{"formula": "Ti6MnAs2", "sg": "P-62m", "xc": "r²SCAN", "zz component of the Mn electric-field-gradient tensor in its principal axis system [×10²¹ V/m²]": 3.75, "asymmetry parameter of the electric field gradient at Mn": 0.00, "magnitude of e²qQ/h at the Mn site [MHz]": 29.9, "frequency of the uppermost Mn NQR line [MHz]": 8.98, "zz component of the As electric-field-gradient tensor in its principal axis system [×10²¹ V/m²]": 1.42, "asymmetry parameter of the electric field gradient at As": 0.00}
{"formula": "Ag2ScAlSe4", "sg": "Pmn21", "xc": "r2SCAN+rVV10", "mean atomic volume [Å3/atom]": 26}
{"formula": "KCuHfTe2S", "sg": "Cmcm", "xc": "r2SCAN+rVV10", "energy above the convex hull [meV atom⁻¹]": 28, "cohesive energy E_c [eV atom⁻¹]": 4.37, "mass density [g/cm^3]": 6.18, "formation energy E_f calculated with spin–orbit coupling (SOC) [eV atom⁻¹]": -1.063}
{"formula": "Nb7W", "sg": "I4/mmm", "xc": "r²SCAN", "real dielectric function ε_1(633 nm)": -2.2, "ε″(633 nm)": 21}
{"formula": "DyRuB2", "sg": "Pnma", "xc": "r²SCAN", "unscreened free-carrier plasma energy ħω_p [eV]": 2.32, "lowest of the three principal unscreened plasma energies [eV]": 2.20, "lowest plasmon energy [eV]": 19.28, "total solar absorptance of an opaque surface [%]": 50, "fraction of daylight transmitted by a 10-nm-thick film [%]": 24, "width of the hyperbolic region [eV]": 0.00}
{"formula": "Pd5SnSi", "sg": "P4/mmm", "xc": "r²SCAN", "shear modulus μ [GPa]": 66.2, "Young's modulus E [GPa]": 176, "Poisson's ratio ν": 0.33, "mass density [g/cm^3]": 10.3, "bulk modulus −V(∂P/∂V) [GPa]": 172, "Ranganathan–Ostoja-Starzewski anisotropy index": 0.47}
{"formula": "Ir2ZnAl", "sg": "P4/mmm", "xc": "r²SCAN", "bulk modulus K [GPa]": 243}
{"formula": "BaPtAl3", "sg": "I4mm", "xc": "r²SCAN", "density of states at the Fermi energy [per eV per atom]": 0.48}
{"formula": "Sr2CaPd2Pt7", "sg": "R-3m", "xc": "r²SCAN", "reflectance at 450 nm [%]": 55, "reflectance at 550 nm [%]": 63, "reflectance at 633 nm [%]": 65, "reflectance at 650 nm [%]": 66}
{"formula": "Na3Fe2Se4", "sg": "Pnma", "xc": "r2SCAN shifted to the HSE06 gap", "calculated E_onset − E_g [eV]": 0.04, "direct-transition absorption onset at α = 10 × 10⁴ cm⁻¹ [eV]": 2.50, "direct contribution to the absorption coefficient at 589 nm [per μm]": 0.00, "limiting efficiency of a 0.5-micrometre-thick solar cell based on the direct absorption spectrum [%]": 14.9}
{"formula": "Na4CuO3", "sg": "Cc", "xc": "r2SCAN shifted to the HSE06 gap", "long-wavelength refractive index": 1.71, "optical permittivity ε_opt": 2.92, "n at 589 nm": 1.77, "long-wavelength birefringence": 0.159, "birefringence at 589 nm": 0.216, "Abbe's number": 12}
{"formula": "Rb4Hg2O", "sg": "C2/m", "xc": "r²SCAN", "ε_2 at 0.5 eV excluding the intraband (Drude) term": 18, "ε_2 at 0.75 eV excluding the intraband (Drude) term": 8.7, "ε_2 at 1 eV excluding the intraband (Drude) term": 7.1, "ε_2 at 1.25 eV excluding the intraband (Drude) term": 6.7, "ε_2 at 1.5 eV excluding the intraband (Drude) term": 4.9, "ε_2 at 2 eV excluding the intraband (Drude) term": 3.2}
{"formula": "K6InP3", "sg": "P1", "xc": "r2SCAN+rVV10", "Bader partial charge averaged over K sites [e]": 0.74, "Bader partial charge averaged over In sites [e]": 0.53, "Bader partial charge averaged over P sites [e]": -1.65}
{"formula": "ReSbOF10", "sg": "Cmmm", "xc": "r2SCAN+rVV10 shifted to the HSE06 gap", "direct-transition absorption onset at α = 1 × 10⁴ cm⁻¹ [eV]": 4.43, "calculated E_onset − E_g [eV]": 0.05, "direct-transition absorption onset at α = 10 × 10⁴ cm⁻¹ [eV]": 5.33, "direct contribution to the absorption coefficient at 589 nm [per μm]": 0.00, "limiting efficiency of a 0.5-micrometre-thick solar cell based on the direct absorption spectrum [%]": 0.0}
{"formula": "TlGaTeO6", "sg": "P-31c", "xc": "HSE", "calculated E_g^dir [eV]": 2.17, "calculated band gap with SOC [eV]": 2.13, "calculated smallest direct gap including spin–orbit coupling (SOC) [eV]": 2.17}
{"formula": "Ti2TaRh3", "sg": "P4/mmm", "xc": "r²SCAN", "ε_2 at 3 eV excluding the intraband (Drude) term": 20, "ε_2 at 5 eV excluding the intraband (Drude) term": 13}